DFT results

At the r²SCAN level, the 11 O atoms (those within 4 Å of the defect) at an O vacancy (charge +2; the missing O was bonded to 3 In; nearest metals In at 1.9 Å, In at 2.1 Å, In at 3.0 Å, In at 3.6 Å and In at 3.7 Å) in amorphous oxide of In and Zn in the atomic ratio 5:1 (remark: not checked against measurements; a learned potential made the glass; includes a lasting rearrangement of the glass; without the cell's charged background, about 0.2 eV higher per unit of positive charge) shows a mean O 1s ΔBE (initial state, same atoms, defective minus defect-free) of -0.04 eV.